{"formula": "SrSbNO2", "sg": "Ima2", "xc": "MACE-MPA-0+D3(BJ) (machine-learned potential)", "atomic volume [Å³ per atom]": 13.5}
{"formula": "ordered Ga0.5Al0.5N", "sg": "P3m1, #156", "case": "(10-10) plane strained biaxially by +2.4%, remaining dimensions unchanged", "xc": "HSE06 hybrid DFT", "calculated Eg (direct) [eV]": 3.714}
{"formula": "K2PbI4", "sg": "C2/m, #12", "xc": "HSE06 hybrid DFT", "formation enthalpy [eV/atom]": -1.30}
{"formula": "BaRuAs", "sg": "P4/nmm, #129", "xc": "HSEsol", "DOS within ~0.2 eV of EF [states/eV per atom]": 0.477, "Hill shear modulus [GPa]": 21.32, "Hill-averaged Young's modulus [GPa]": 53.16, "single-crystal elastic constant C11 [GPa]": 128.6, "single-crystal elastic constant C12 [GPa]": 27.50, "single-crystal elastic constant C13 [GPa]": 11.76}
{"formula": "Na3As", "sg": "P63/mmc", "measured": "bulk modulus 24.5 GPa (α)", "xc": "PET-OMAD-S (machine-learned potential)", "bulk elastic modulus [GPa]": 23}
{"formula": "Ga4GeSb2Te", "sg": "I-42m, #121", "xc": "r2SCAN meta-GGA", "atomic volume [Å³ per atom]": 27.7}
{"formula": "ScSbO4", "sg": "P2/c", "xc": "DFT (PBEsol)", "atomic volume [Å³ per atom]": 11.6}
{"formula": "In3PAs2", "sg": "I4/mmm, #139", "xc": "GFN1-xTB (tight binding)", "atomic volume [Å³ per atom]": 19.5}
{"formula": "Au4Pd3", "sg": "I4/mmm, #139", "xc": "HSE06 hybrid DFT", "formation enthalpy [eV/atom]": -0.09}
{"formula": "YSc5WO12", "sg": "P1, #1", "case": "+1% equibiaxial strain in (001)", "xc": "r2SCAN+SOC", "calculated electronic band gap [eV]": 3.54}
{"formula": "PtCuAl2", "sg": "Cmme, #67", "xc": "DFT-LDA", "remark": "doubtful: it includes the strain energy of another functional's geometry", "formation enthalpy [eV/atom]": -0.63}
{"formula": "B3P2Sb", "sg": "P3m1, #156", "case": "(0001) plane strained biaxially by +1%, remaining dimensions unchanged", "xc": "r2SCAN meta-GGA", "mean distance to the closest neighbouring atom [Å]": 2.002, "min. P–1NN distance [Å]": 1.925, "longest P–neighbour distance in the first coordination sphere [Å]": 2.072}
{"formula": "NaSrLaBr6", "sg": "P3, #143", "xc": "DD-RSH-CAM", "calculated electronic band gap [eV]": 6.37}
{"formula": "Ti3Pt2Ga", "sg": "P4/mmm, #123", "xc": "DFT (PBEsol)", "atomic volume [Å³ per atom]": 15.0}
{"formula": "rock salt YSe", "xc": "HSE06 hybrid DFT", "DOS within ~0.4 eV of EF [states/eV per atom]": 0.436, "maximum zone-centre phonon frequency ω_max of the modelled cell [cm^-1]": 211.1}
{"formula": "ZnHgSn2As4", "sg": "I-4, #82", "xc": "HSE06 hybrid DFT", "atomic volume [Å³ per atom]": 26.8}